DFT results

formula & system & method & remark & lattice thermal conductivity at 300 K for a defect concentration of 1 × 10¹⁷ cm⁻³ [W/(m K)] & phonon thermal conductivity at 300 K and a defect density of 1 × 10¹⁸ cm⁻³ [W/(m K)] & phononic thermal conductivity at 300 K with 1 × 10¹⁹ defects per cubic centimetre [W/(m K)] & phonon thermal conductivity at 300 K and a defect density of 1 × 10²⁰ cm⁻³ [W/(m K)] \\
\hline
3C-SiC & Fe_C, +1 charge state, spin 1/2, Fe relaxed to an interstitial-like position next to its vacated site, excluding scattering by free carriers & r²SCAN + T-matrix and Boltzmann transport & this method missed its lab check on dopants that give free carriers; the defect's scattering is probably a little low; leaves out scattering by the defect's spin or reorientation; may not be converged in the phonon mesh & 501 & 472 & 353 & 176 \\